With r²SCAN+rVV10//rev-vdW-DF2, we obtain for SiCl$_4$/NbSi$_2$(10$\bar{1}$2) (Si-terminated) (remark: the same calculation in rev-vdW-DF2 missed its lab check on binding energies) a ΔG$_{ads}$ (harmonic approximation, 200 °C, 10 Pa) of 0.76 eV, a ΔG$_{ads}$ (harmonic approximation, 300 °C, 10 Pa) of 0.99 eV and a ΔG$_{ads}$ (harmonic approximation, 400 °C, 10 Pa) of 1.22 eV.
Calculations on CH$_3$CHO on the (110) surface of tungsten with RPBE//rev-vdW-DF2 (remark: the same calculation in rev-vdW-DF2 missed its lab check on binding energies) yield a ΔG$_{ads}$ (harmonic approximation, 200 °C, 10 Pa) of 0.10 eV, a ΔG$_{ads}$ (harmonic approximation, 300 °C, 10 Pa) of 0.38 eV and a ΔG$_{ads}$ (harmonic approximation, 400 °C, 10 Pa) of 0.65 eV.
With rev-vdW-DF2, we obtain for SiH$_3$Cl on the (321) surface of molybdenum (remark: this method missed its lab check on binding energies; some starts fell apart, so it may be short-lived) a ΔG$_{ads}$ (harmonic approximation, 200 °C, 10 Pa) of -1.11 eV, a ΔG$_{ads}$ (harmonic approximation, 300 °C, 10 Pa) of -0.86 eV and a ΔG$_{ads}$ (harmonic approximation, 400 °C, 10 Pa) of -0.61 eV.
With r²SCAN+rVV10//rev-vdW-DF2, we obtain for Cu(acac)2/Cu(111) (acac: acetylacetonate) (remark: the same calculation in rev-vdW-DF2 missed its lab check on binding energies) a ΔG$_{ads}$ (harmonic approximation, 200 °C, 10 Pa) of -0.65 eV, a ΔG$_{ads}$ (harmonic approximation, 300 °C, 10 Pa) of -0.37 eV and a ΔG$_{ads}$ (harmonic approximation, 400 °C, 10 Pa) of -0.09 eV.
With rev-vdW-DF2, we obtain for SiI3OC(CH3)(CHC(CH3)(O)) adsorbed on Co/Si-terminated CoSi2(110) (remark: this method missed its lab check on binding energies; a lower, chelated state may have been missed) a ΔG$_{ads}$ (harmonic approximation, 200 °C, 10 Pa) of -0.54 eV, a ΔG$_{ads}$ (harmonic approximation, 300 °C, 10 Pa) of -0.19 eV and a ΔG$_{ads}$ (harmonic approximation, 400 °C, 10 Pa) of 0.14 eV.
With optB88-vdW//rev-vdW-DF2, we obtain for Ti(N(CH3)2)2Cl2 adsorbed on N/Ti-terminated TiN(100) (remark: the same calculation in rev-vdW-DF2 missed its lab check on binding energies) a ΔG$_{ads}$ (harmonic approximation, 200 °C, 10 Pa) of -1.79 eV, a ΔG$_{ads}$ (harmonic approximation, 300 °C, 10 Pa) of -1.42 eV and a ΔG$_{ads}$ (harmonic approximation, 400 °C, 10 Pa) of -1.05 eV.
With RPBE//rev-vdW-DF2, we obtain for O2 adsorbed on Ru(0001) (remark: the same calculation in rev-vdW-DF2 missed its lab check on binding energies; some starts fell apart, so it may be short-lived) a ΔG$_{ads}$ (harmonic approximation, 200 °C, 10 Pa) of 0.79 eV, a ΔG$_{ads}$ (harmonic approximation, 300 °C, 10 Pa) of 1.03 eV and a ΔG$_{ads}$ (harmonic approximation, 400 °C, 10 Pa) of 1.26 eV.
Calculations on AlFI$_2$/Al$_3$Ta(110) (Al-terminated) with RPBE//rev-vdW-DF2 (remark: the same calculation in rev-vdW-DF2 missed its lab check on binding energies) yield a ΔG$_{ads}$ (harmonic approximation, 200 °C, 10 Pa) of -0.34 eV, a ΔG$_{ads}$ (harmonic approximation, 300 °C, 10 Pa) of -0.06 eV and a ΔG$_{ads}$ (harmonic approximation, 400 °C, 10 Pa) of 0.21 eV.